Computed values

CaGaGePd2 (P4/nmm, no. 129) by r²SCAN+SOC -> mean density of states in a window of roughly ±0.4 eV centred on E_F 0.502 states/eV per atom
AuInNiSn (P3m1, no. 156), neutral Ni vacancy (V(Ni)) (next to 2 Au and 6 Sn), 36-atom cell by GAM -> mean density of states in a window of roughly ±0.4 eV centred on E_F 0.497 states/eV per atom
YbRhIn5 (P4/mmm) by HSE12s (remark: doubtful) -> mean density of states in a window of roughly ±0.4 eV centred on E_F 0.329 states/eV per atom
PPd6S7Y2 (Cm, no. 8), close pair by OFR2 -> mean density of states in a window of roughly ±0.4 eV centred on E_F 0.252 states/eV per atom
NZnZr2 (P63/mmc, no. 194), neutral Zr vacancy (V(Zr)), 32-atom cell by DFT-r2SCAN -> mean density of states in a window of roughly ±0.4 eV centred on E_F 0.476 states/eV per atom
Se5TaTe3W3 (P3m1, no. 156), substitutional P impurity at the Se site (P(Se)) (site 1 of 5), 1 in 15 by r²SCAN+rVV10 -> mean density of states in a window of roughly ±0.4 eV centred on E_F 0.312 states/eV per atom
InNTi4 (P21/m, no. 11), substitutional Pb impurity at the In site (Pb(In)), 1 in 4 by HISS -> mean density of states in a window of roughly ±0.4 eV centred on E_F 0.514 states/eV per atom
HfNZr (P2/m, no. 10) by r²SCAN+SOC -> mean density of states in a window of roughly ±0.4 eV centred on E_F 0.629 states/eV per atom